Calculated properties

GeS2 in P42/nmc, tetragonal, Sn_{Ge}, site fraction 1/8; HSE06+D3(BJ); substitution energy: 0.0 eV
ordered Ga0.25Al0.75As in Cm, monoclinic, Al_{As}^0 (site 1 of 8), 32 atoms per supercell; DSH; theoretical gap between filled and empty levels: 0.000 eV
BaSr3In2Ga2O10 in P1, triclinic; MACE-MPA-0 (machine-learned potential); volume: 15 Å³ per atom
Al2B3P4As in R3m, (11-20) surface, 5.2 Å film; HSE06 (remark: doubtful: the cells may differ in a second way, such as a distortion that only some of them made, so their differences needn't come from the stated change); theoretical band gap: 0.3 eV
RbK2SbBr6 in R3, S substituting for Br (site 2 of 2), 1 in 18; GGA-PBEsol; theoretical widest gap near the Fermi level: 2.563 eV; theoretical gap between filled and empty levels: 0.225 eV
YPt3As in I4mm, tetragonal; HSE06; theoretical band gap: 0.0 eV
ordered InAs0.5Sb0.5 in P4/nmm, tetragonal, N_{As}, site fraction 1/8; HSE06; substitution energy: 2.3 eV
RuIr5 in Cmmm, neutral Ru vacancy, 36-atom cell; HSE06; density of states within about 0.4 eV of the Fermi level: 0.736 states/eV per atom
Cd2Zn2S3Te in R3m, rhombohedral; r²SCAN; lattice constant a: 4.076 Å; lattice constant c: 40.84 Å
double perovskite Ca2CoWO6, V_{Co}^0, 40-atom supercell, elemental reference states; BEEF-vdW (remark: doubtful: it includes the strain energy of another functional's geometry); defect formation energy: 2.1 eV
HfTi4NbN6 in Pm, monoclinic, B_{i}^0, 24-atom supercell, elemental reference states; HSE06 (remark: doubtful: it includes the strain energy of another functional's geometry); defect formation energy: 5.8 eV
Fe4Sb4Se3S in P1, triclinic; MACE-MPA-0 (machine-learned potential); transverse speed of sound in a polycrystal: 3.170 km/s; elastic Debye temperature: 401.0 K
NiSeS, N_{S} in a sheet, 12.5% N substitution; r²SCAN (remark: doubtful); work function: 5.2 eV
ordered AgBr0.5I0.5 in P63mc, hexagonal, freestanding sheet, thickness 1 layer; LDA; theoretical smallest direct gap: 1.496 eV
Nb2Ir2In in P4/mbm, (100) surface, 3.8 Å film; r2SCAN+D3(BJ)+SOC; work function: 4.4 eV
ordered LaP0.25Sb0.75 in Cmmm, orthorhombic; GGA-PBEsol; energy of formation: -1.3 eV per atom
Fe2Co2Ni in I4mm, tetragonal; PBEsol+DMFT; largest lasting moment of a d shell in the paramagnet: 2.027 μB; largest instantaneous moment of a d shell: 2.497 μB
WPd5Cu4 in P4/mmm, (110) surface, 3.9 Å film; HSE06 (remark: doubtful: it includes the strain energy of another functional's geometry); surface energy: 1.7 J/m²
Sr4IrO6 in R-3c, rhombohedral; PBEsol+SOC; largest spin moment on one atom: 0.358 μB; largest orbital moment on one atom, in size: 0.307 μB
Mg7In in C2/m, monoclinic, In_{Mg}^0 (next to 2 In and 10 Mg), Mg-rich case, periodic cell with 32 atoms; MACE-MPA-0 (machine-learned potential); defect formation energy: 0.1 eV
VFe14Ir in Cmmm, orthorhombic, Va_{Fe}^0 (site 3 of 6), 32 atoms per supercell; r²SCAN (remark: doubtful); density of states within about 0.4 eV of the Fermi level: 0.638 states/eV per atom; spin polarisation near the Fermi level: -45.87 %; net spin moment of the cell: 67.98 μB; largest spin moment on one atom: 2.890 μB
Na2LiCoH6 in Fm-3m; HSE06; lattice constant a: 7.001 Å; density: 2.282 g/cm³; mean distance to the nearest neighbour: 1.776 Å; shortest distance between two atoms: 1.548 Å
SnGePt2O8 in Immm; r2SCAN+rVV10; energy of formation: -1.2 eV per atom
Sr2FeO3Br in P4/nmm, sheet, 2 layers; LDA; work function: 5.3 eV